DFT results

(0001) twin grain boundary in WC-structured MoP; LAK + Landauer transport (remark: the same calculation in r2SCAN missed its lab check on pure metals' clean boundaries); RA product 0.196 fΩ m²; mean electron reflection probability 12.5 %; specific Landauer conductance (per unit area) 0.6364 ×10¹⁵ S/m²
Nb–Sn pair (neutral atoms, isolated), lowest-energy state found, zero impact parameter, as a function of c.m. collision energy; scalar-relativistic PBE0 (remark: not checked against measurements); minimum internuclear distance at a collision energy of 1000 eV 0.700 Å; minimum internuclear distance at a collision energy of 3000 eV 0.4973 Å
fluorinated (-111)-oriented slab of monoclinic HfO2 with 18.3 × 10¹⁴ fluorine atoms per cm², reaction Hf(NH2)3* + F* + NH3(g) → Hf(NH2)4* + HF(g) at a top Hf atom (originally bonded to already come out onto the surface, 6.3 Å from its site, and has 6 F), 1.31 nm² supercell with the surface rebuilt; r2SCAN+rVV10 (remark: not checked against measurements; the surface has many rebuilt forms, and lower ones may exist; the surface is metastable, as it has a lower form); energy change on ligand uptake 1.05 eV
amorphous indium gallium zinc oxide with an atomic ratio of In:Ga:Zn = 2:1:2, O atom (bonded to 1 In and 3 Zn at 1.95 to 2.17 Å), pristine structure from quench run 3; r2SCAN with semicore states (remark: such values missed their lab check; a learned potential made the glass); ¹⁷O quadrupole coupling constant (C_Q) 1.09 MHz
normal spinel magnesium aluminium oxide, magnesium-site boron (BMg); DD-RSH-CAM (remark: a lower state may be missing; the host's gap may be too wide; this method missed its lab check); charge-state transition level (-/+) referenced to the VBM 8.28 eV; charge-state transition level (-/+) under the CBM 0.95 eV
gas-phase dissociative ionization e⁻ + GeMe3(OPh) → GeMe3 + OPh⁺ + 2 e⁻; r2SCAN-D4//ωB97X-D3(BJ) (remark: not checked against measurements); thermodynamic energy threshold E_thr at 0 K 11.90 eV
gas-phase ion-pair formation e⁻ + HfCpBr → HfBr⁺ + Cp⁻ + e⁻; B2GP-PLYP-D3(BJ)//ωB97X-D3(BJ) (remark: not checked against measurements; a ground state's spin is unsure); thermodynamic energy threshold E_thr at 0 K 9.84 eV
wurtzite-type Al0.75Sc0.25N containing Si at 6.25% of cation sites and charge-balancing cation vacancies at 2.08% of cation sites, (0001) film, biaxial strain ε = 0%, one quasi-random cation arrangement in an Al32Sc12Si3N48 cell; r2SCAN+rVV10; effective number of nearest neighbors of Al 3.9; average bond distance of Al to its bonded neighbors 1.897 Å; effective number of nearest neighbors of Sc 4.0; average bond distance of Sc to its bonded neighbors 2.076 Å; effective number of nearest neighbors of Si 3.8; average bond distance of Si to its bonded neighbors 1.772 Å
amorphous In-Ga oxide (In:Ga = 2:1), O atom (bonded to 2 In and 1 Ga; 3.26 Å from the defect) at an O vacancy (charge 0; the missing O was bonded to 2 In and 1 Ga; nearest metals In at 1.5 Å, In at 1.8 Å, Ga at 1.9 Å, Ga at 3.5 Å and In at 3.6 Å); LAK on r2SCAN geometries (remark: such values missed their lab check; a learned potential made the glass); ¹⁷O quadrupole coupling constant (C_Q) 4.23 MHz
charge-compensated Mg-doped tetragonal ZrO2 (P42/nmc) with Mg on 3.12% of cation sites and vacancies on 1.56% of O sites, 0% biaxial strain relative to the polar phase's (111) plane, lowest-energy orientation for this phase, one Zr31MgO63 SQS cell; DFT (LDA) (remark: not checked against measurements); min(apc, bpc, cpc) 5.034 Å; intermediate-length cell edge in the pseudocubic setting 5.035 Å; longest edge of the pseudocubic cell 5.116 Å
PH2 adsorbed on Ru/Si-terminated CsCl-type RuSi(110); rev-vdW-DF2; net adsorbate charge (Bader partitioning of the electron density) -0.06 e; ΔWF on adsorption, 0.97 nm² per adsorbate -0.29 eV; highest harmonic vibrational frequency of the adsorbate 2312 cm-1
2-atom W cluster on the TiN(111) surface terminated with a monolayer of F substituting for the next N layer, most favorable adsorption geometry found, cluster unreacted with the surface; r2SCAN+rVV10 (remark: this method missed its lab check; rests on an intact structure that is metastable against reacting with the surface; an idealized termination; the flat form isn't level); energy per atom to break the cluster up completely into isolated adatoms on the surface 1.92 eV; E_(N−1) + E1 − EN (adsorbed clusters and isolated adatom) 3.85 eV; formation energy per atom with respect to bulk metal 6.20 eV; average binding energy per atom of the supported cluster, free-atom reference (positive = bound) 2.15 eV